Computed values

Formula & Space group & Theory & Volume [Å³/atom] \\
\hline
As$_2$In$_3$Sb & No. 10 & PET-MAD-S 1.6 (machine-learned potential) & 24.7 \\
AlAs$_8$Ga$_7$ & No. 156 & DFT (PBEsol) & 22.7 \\